Simulation summary

compound	symmetry	method	permittivity at 633 nm (ε1)	permittivity at 633 nm (ε2)
orthorhombic NiSc2B6	Pbam, #55	DFT-r2SCAN	3.8	15
orthorhombic Sb3Te	Cmcm, #63	r2SCAN+rVV10	-30	20
Sc6Zn23Si	Fm-3m	DFT-r2SCAN	-4.3	23
tetragonal Ga8Ni4Mg	I4/mmm, #139	DFT-r2SCAN	-4.8	19
rhombohedral Al7Zn2Sr3	R-3m, #166	DFT-r2SCAN	-8.3	26
orthorhombic Ni4YSi	Cmmm, #65	DFT-r2SCAN	-7.4	17
monoclinic In3Ag2Ba3	C2/m, #12	DFT-r2SCAN	-7.0	11
Ca3Pd7Ag2	R-3m	DFT-r2SCAN	-8.9	19